Computed values

At the transition-state theory on RPBE//r2SCAN+rVV10 level, the reaction O-InMe2* + H2O2 → O-InMe(OMe)* + H2O (oxidant's insertion; following O-H* + InMe3 → O-InMe2* + CH4; the grafted In is bonded to one O and one OH of the surface) on α-cristobalite SiO2(101) surface with 4.9 single silanol groups/nm² (lateral cell size 1.63 nm²) (remark: not checked against measurements; a higher saddle may lie on the way; other bonds change too) shows a log10 of the first-order rate constant in s⁻¹ for barrier crossing from the adsorbed state at 300 °C of 5.8 and a log10 of the first-order rate constant in s⁻¹ for barrier crossing from the adsorbed state at 400 °C of 7.0. At the transition-state theory on HSE06-D3(BJ)//r2SCAN+rVV10 level, the reaction Ge-H* + SiH2Cl2 → Ge-SiH2Cl* + HCl (ligand exchange on a hydrogen-ended surface) on H-saturated Ge(100)-(2×1) dimer surface, one H per dimer atom (lateral cell area of 1.28 nm²) (remark: not checked against measurements) shows a log₁₀ of the first-order rate constant for reaction from the adsorbed state, in s⁻¹, at 300 °C of -1.5 and a log₁₀ of the first-order rate constant for reaction from the adsorbed state, in s⁻¹, at 400 °C of 0.7.